Calculated properties

We ran DFT-HSE06 on substitutional Pt on the Si site (Pt_Si) in β-trisilicon tetranitride [P6_3/m, hexagonal] (charge +1, spin 1/2, about Cs symmetry, nucleus: N with 3 Si at 1.71 to 1.73 Å, 4.39 Å from the atom with the most spin) and found that its ¹⁴N principal hyperfine coupling constant (smallest in magnitude) is 2.71 MHz, its ¹⁴N principal hyperfine coupling constant (middle by magnitude) is 2.81 MHz, its ¹⁴N hyperfine A-tensor eigenvalue with the largest absolute value is 7.33 MHz and its core polarisation term of the ¹⁴N isotropic HFCC is -1.44 MHz.
When a defect pair of substitutional Fe on the Ga site and a N vacancy (Fe_Ga–V_N) in α-gallium mononitride (charge +3, spin 5/2, about C3v symmetry, nucleus: N with 1 Fe at 1.90 Å and 3 Ga at 1.94 to 2.00 Å, 1.9 Å from the atom with the most spin, mean of 3 alike) is calculated with DFT-HSE06, the ¹⁴N principal hyperfine coupling constant (smallest in magnitude) is 2.63 MHz, the ¹⁴N principal hyperfine coupling constant (middle by magnitude) is 3.41 MHz, the ¹⁴N hyperfine A-tensor eigenvalue with the largest absolute value is 5.15 MHz and the core polarisation term of the ¹⁴N isotropic HFCC is -1.86 MHz.